When neutral antisite Ru on the Al sublattice (RuAl) (next to 5 Al, 5 Cu and 1 Ru) in Al5 Cu4 Ru1 (space group Cm, No. 8) (relative to the pure elements, supercell of 30 atoms) is calculated with PBEsol, the defect formation enthalpy ΔHf is 1.74 eV.

When a neutral vacant Br site (VBr) in Ba1 Br2 H2 O7 (space group C2/c, No. 15) (relative to the pure elements, supercell of 24 atoms) is calculated with r2SCAN, the defect formation enthalpy ΔHf is 1.16 eV.

We ran PBEsol+D3 on a neutral vacant Si site (VSi) in Li4 N6 Si2 Sr3 (space group C2/m, No. 12) (relative to the pure elements, supercell of 45 atoms) (remark: doubtful: it includes the strain energy of another functional's geometry) and found that its defect formation enthalpy ΔHf is 9.72 eV.

When a neutral vacant Si site (VSi) in Mg1 O7 Si2 Zr1 (space group C2, No. 5) (relative to the pure elements, supercell of 33 atoms) is calculated with MS1 (remark: doubtful: it includes the strain energy of another functional's geometry), the defect formation enthalpy ΔHf is 13.74 eV.